Computed values

formula; space group; system; method; result
V5SiC2; I4/mcm; (001) surface, ending in Si over 2 V and, on the other side, ending in 2 V over VC2; r2SCAN meta-GGA; "mean surface energy 3.28 J/m²; mean tensile surface stress averaged over directions 1.8 N/m"
GdCu; Pm3̄m; (111) facet, outermost layer Cu, subsurface Gd and, on the other side, outermost layer Gd, subsurface Cu; r2SCAN meta-GGA; "mean surface energy 1.25 J/m²; mean tensile surface stress averaged over directions 1.3 N/m"
Ba(BF₄)(PF₆); P6̄2m; (112̄0) facet, outermost layer 2 F, subsurface BF₂ and 2 F and, on the other side, outermost layer 4 F, subsurface 2 F, FP₂ and 2 F; r2SCAN meta-GGA; "mean surface energy 0.28 J/m²; filled surface states above valence top 1.79 eV; mean tensile surface stress averaged over directions 0.4 N/m"
Cu2Ga2Se3S; C2; (110) surface, ending in S over Ga and, on the other side, ending in Cu over Se; r2SCAN meta-GGA; "mean surface energy 0.51 J/m²; mean tensile surface stress averaged over directions -0.1 N/m"
Y3ZrZn4; P4/mmm; (001) surface, ending in Zn over Y, Zn, Y, Zn and Zr and, on the other side, ending in Y over Zn and Zr; r2SCAN meta-GGA; "mean surface energy 1.41 J/m²; mean tensile surface stress averaged over directions 1.0 N/m"
cubic Ca₃N₂; -; (110) facet, outermost layer Ca₂N, subsurface Ca₂N₂ and, on the other side, outermost layer N, subsurface 3 Ca; r2SCAN meta-GGA; "mean surface energy 0.99 J/m²; filled surface states above valence top 0.24 eV; empty surface states below conduction bottom 0.47 eV; mean tensile surface stress averaged over directions 0.7 N/m"
perovskite SrOsO₃; Pnma; (010) facet, outermost layer SrO, subsurface O and, on the other side, outermost layer O, subsurface Os; r2SCAN meta-GGA; "mean surface energy 1.35 J/m²; mean tensile surface stress averaged over directions 4.4 N/m"
Ti4O; Pmmm; (001) surface, ending in Ti2O over 2 Ti and, on the other side, ending in 2 Ti over 2 Ti and Ti2O2; r2SCAN meta-GGA; "mean surface energy 2.57 J/m²; mean tensile surface stress averaged over directions 1.0 N/m"